Calculated properties

When Ag substituting for Ru in Ti6RuCo3Cu2 in P4mm (1 in 4) is calculated with r²SCAN (remark: doubtful), the near-Fermi-level density of states (DOS, window half-width ≈ 0.4 eV) is 0.765 states/eV per atom, the spin polarisation in the vicinity of the Fermi level is 21.76 % and the maximum local spin moment is 1.512 μ_B.
We ran r2SCAN+D3(BJ)-ATM+SOC on the point defect As_S (site 6 of 6) in Mo3ReS6Te2 in P1 (1-in-12 replacement) and found that its near-Fermi-level density of states (DOS, window half-width ≈ 0.4 eV) is 0.222 states/eV per atom.
We ran r2SCAN+rVV10 on the point defect As_Ge (site 1 of 4) in Ge2Si3C2 in R3m (1-in-12 replacement) and found that its near-Fermi-level density of states (DOS, window half-width ≈ 0.4 eV) is 0.145 states/eV per atom.
When Ni substituting for Co (11-fold site) in MnCo6P4 in P-6m2 (5.56% Ni) is calculated with r²SCAN, the near-Fermi-level density of states (DOS, window half-width ≈ 0.4 eV) is 0.474 states/eV per atom, the spin polarisation in the vicinity of the Fermi level is -22.92 %, the net μ_spin per cell is 14.35 μ_B and the maximum local spin moment is 3.951 μ_B.
We ran r2SCAN+SOC on La2Pd3InSn4 in P-4m2 and found that its near-Fermi-level density of states (DOS, window half-width ≈ 0.4 eV) is 0.374 states/eV per atom.
We ran LDA (VWN) on NpP in Pm-3m and found that its near-Fermi-level density of states (DOS, window half-width ≈ 0.4 eV) is 2.435 states/eV per atom, its spin polarisation in the vicinity of the Fermi level is 83.18 % and its maximum local spin moment is 3.397 μ_B. Measurements on NpP (NaCl type, Fm-3m) find an ordered moment of 1.8 μB (for Np, smaller of two moments in 3+3- structure).
When Ba2Ti2Fe2As4O in Fmmm is calculated with r2SCAN+SOC, the near-Fermi-level density of states (DOS, window half-width ≈ 0.4 eV) is 0.609 states/eV per atom.
We ran HSE06 on Se substituting for Sn in Cu2SnTe3 in Cm (1 in 5) and found that its near-Fermi-level density of states (DOS, window half-width ≈ 0.4 eV) is 0.277 states/eV per atom.
When the point defect F_O (site 2 of 4) in WTi2IrO8 in Cmm2 (dopant: F, 3.12%) is calculated with HISS, the near-Fermi-level density of states (DOS, window half-width ≈ 0.4 eV) is 0.128 states/eV per atom.
When the point defect Cu_Fe in MnFe2Ni2 in R-3m (1-in-14 replacement) is calculated with HSE06, the near-Fermi-level density of states (DOS, window half-width ≈ 0.4 eV) is 0.267 states/eV per atom, the spin polarisation in the vicinity of the Fermi level is -8.94 %, the net μ_spin per cell is 79.54 μ_B and the maximum local spin moment is 4.026 μ_B.
When Ce2YCd9 in Immm is calculated with SCAN+rVV10, the near-Fermi-level density of states (DOS, window half-width ≈ 0.4 eV) is 0.590 states/eV per atom, the spin polarisation in the vicinity of the Fermi level is 45.09 % and the maximum local spin moment is 0.999 μ_B.
When the point defect Mg_Ca in CaZn in P63/mmc (dopant: Mg, 6.25%) is calculated with r²SCAN, the near-Fermi-level density of states (DOS, window half-width ≈ 0.4 eV) is 0.678 states/eV per atom.
We ran GGA-PBEsol on the point defect F_Cl in Cs2NbClI5 in I4mm (1-in-4 replacement) and found that its near-Fermi-level density of states (DOS, window half-width ≈ 0.4 eV) is 0.721 states/eV per atom.
We ran HISS on Ti10Sn7 in P-31m and found that its near-Fermi-level density of states (DOS, window half-width ≈ 0.4 eV) is 0.573 states/eV per atom.
When Ti6WCo5 in Immm is calculated with mBEEF, the near-Fermi-level density of states (DOS, window half-width ≈ 0.4 eV) is 0.543 states/eV per atom, the spin polarisation in the vicinity of the Fermi level is 48.89 % and the maximum local spin moment is 1.256 μ_B.
When S substituting for B (site 4 of 4) in TiNb3B4 in Pmm2 (1 in 16) is calculated with GGA-PBEsol, the near-Fermi-level density of states (DOS, window half-width ≈ 0.4 eV) is 0.248 states/eV per atom.